First-principles data

We ran PET-OMat-S (machine-learned potential) on Ba2PdAu3Ga4 [P-4m2] and found that its wavenumber of the lowest-lying optical phonon at the Brillouin zone centre (negative if imaginary) is -27.16 cm^-1. When CO2 (carbon dioxide) [P42/mnm, no. 136] (at p = 3 GPa) is calculated with HSE06+D3, the wavenumber of the lowest-lying optical phonon at the Brillouin zone centre (negative if imaginary) is 126.0 cm^-1. We ran MACE-MPA-0 (machine-learned potential) on La2PtNi3 [R-3m, no. 166] and found that its wavenumber of the lowest-lying optical phonon at the Brillouin zone centre (negative if imaginary) is 60.43 cm^-1. When Hf3PdCoCuAl3 [P-6, no. 174] is calculated with PET-OMat-S (machine-learned potential), the wavenumber of the lowest-lying optical phonon at the Brillouin zone centre (negative if imaginary) is 92.61 cm^-1. We ran MACE-MPA-0 (machine-learned potential) on Nb3Ru6AlNi2 [Immm, no. 71] and found that its wavenumber of the lowest-lying optical phonon at the Brillouin zone centre (negative if imaginary) is 63.27 cm^-1. When SrPt2O6 [P-31m, no. 162] is calculated with DFT-PBEsol, the wavenumber of the lowest-lying optical phonon at the Brillouin zone centre (negative if imaginary) is 120.2 cm^-1. When BaAgCuSb2 [P4/nmm, no. 129] is calculated with DFT-HSE06, the wavenumber of the lowest-lying optical phonon at the Brillouin zone centre (negative if imaginary) is 43.17 cm^-1. We ran DFT-r2SCAN on Mg2FeH6 (magnesium iron hydride) [Fm-3m, no. 225] (+4.5% [110]/[001] shear strain) and found that its wavenumber of the lowest-lying optical phonon at the Brillouin zone centre (negative if imaginary) is 137.3 cm^-1. When Ag3Cu5 [Cm, no. 8] is calculated with PET-MAD-S 1.6 (machine-learned potential), the wavenumber of the lowest-lying optical phonon at the Brillouin zone centre (negative if imaginary) is 56.00 cm^-1. When C10H4Cl4N2O2 [C2/c, no. 15] (at p = 3 GPa) is calculated with rVV10, the wavenumber of the lowest-lying optical phonon at the Brillouin zone centre (negative if imaginary) is 29.14 cm^-1. We ran SevenNet-0 (machine-learned potential) on BaPdLiGa [R3m, no. 160] and found that its wavenumber of the lowest-lying optical phonon at the Brillouin zone centre (negative if imaginary) is 55.32 cm^-1. We ran PET-OMat-S (machine-learned potential) on ScRh2NiB [P4/mmm, no. 123] and found that its wavenumber of the lowest-lying optical phonon at the Brillouin zone centre (negative if imaginary) is 116.2 cm^-1.